Within PBE, AlSb is found to have a theoretical E_gap of 1.20 eV. When it is measured, the band gap is 1.6 eV (300 K).
Within r²SCAN+D3(BJ), rock salt AgCl (space group Fm-3m, #225) is found to have a theoretical E_gap of 1.43 eV. Measurements on it find a band gap of 3.28 eV.
tetragonal AuI (space group P42/ncm, #138) (under biaxial strain of +4.5% in the (001) plane, other dimensions fixed) was studied in PBE+D3(BJ), where its theoretical E_gap equals 1.74 eV.
A 2D slab of InTe (constrained to the InSe lattice) was studied in HSE06@PBE, where its theoretical E_gap equals 1.74 eV.
Within GW (G0W0@PBEsol), rhombohedral BaO3Ti (-1% biaxial strain parallel to (0001)) is found to have a theoretical E_gap of 4.24 eV. In experiments on unstrained BaO3Ti (P4mm), the band gap is 3.4 eV (bulk).
CsO3Cl (space group R3m) (+1.5% biaxial strain in the (11-20) plane, other dimensions held) was studied in GW (G0W0@PBE), where its theoretical E_gap equals 8.51 eV.
Within HSE06, orthorhombic LiNa2S3 (space group Amm2, #38) (+2% biaxial strain parallel to (001)) is found to have a theoretical E_gap of 1.66 eV.
Within GW (G0W0@PBE), rhombohedral Al2AsP (space group R3m, #160) (+0.5% [0001] uniaxial strain) is found to have a theoretical E_gap of 2.03 eV.